Simulation summary

hybrid DFT (HSE06) gives ScVO$_{3}$ (space group R$\bar{3}$, rhombohedral) a computed band gap E$_{g}$ of 2.69 eV.